Simulation summary

According to Boltzmann equation in r2SCAN, with Sc's mass set to 124, Pt2Sc2O7 in Fd-3m, #227 (temperature: 300, mass of: Sc, mass: 124.0) has a relative coherence contribution to the lattice thermal conductivity at 300 K (BTE, r2SCAN, one element's mass changed) of 4.00 %, a 4-phonon to total scattering rate ratio τ_4ph⁻¹/τ_tot⁻¹ for heat-carrying modes with one element's mass rescaled (phonon BTE, r2SCAN, 300 K) of 8.0 %, a mean free path above which phonons carry half of the heat at 300 K (Boltzmann transport equation, r²SCAN, altered mass for one element) of 162.6 nm, a BTE-calculated LTC along the a axis at 300 K using r2SCAN with one element assigned a different mass of 11.21 W/mK, a b-axis lattice thermal conductivity at 300 K (BTE, r2SCAN) with the atomic mass of one element changed of 11.21 W/mK and a κL along c at 300 K (r2SCAN BTE, mass of one atomic species changed) of 11.21 W/mK. At the HSE level, C6O2N4F6 in P21/c, #14 shows a calculated Eg of 5.5 eV. According to at 0 K, r2SCAN+rVV10, zincblende GaP has a largest component of the clamped Pockels tensor of 1.54 pm/V, a maximum clamped electro-optic figure of merit n³r of 44.0 pm/V and a clamped n³r/ε in the optimal direction (ε parallel to the applied field) of 3.90 pm/V. At the r2SCAN+rVV10 level, LaYTe3 in Cmcm shows a total magnetic moment per atom of 0.0 μB/atom. According to r²SCAN, FeIr6Ga5 in Immm, #71 has a heat of formation of -0.4 eV per atom. According to r²SCAN, Cs2Th3Te6 in C2/m has a Drude plasma frequency calculated with r2SCAN of 2.02 eV, a r2SCAN square-wire resistivity ρ (w = 8 nm, T = 300 K) of 298.5 uOhm cm, a ρph(77 K) from Ziman's formula with r2SCAN of 95.11 uOhm cm, a Drude momentum relaxation time at T = 300 K calculated with r²SCAN of 3.1 fs, a r2SCAN relative temperature coefficient of the electron-phonon resistivity, d(ln ρ)/dT, at 300 K of 0.336 % per K and a ratio of the largest to the smallest principal resistivity calculated with r2SCAN of 9.73. According to HSEsol, orthorhombic ZnSnN2 in Pna21, #33 has a heat of formation of -0.1 eV per atom. At the r2SCAN+rVV10 level, Bi4Te5S in Cm, #8 shows a frequency of the lowest-lying optical mode of 32 cm-1 and a frequency of the highest optical mode at the Γ point (LO–TO splitting included) of 218 cm-1.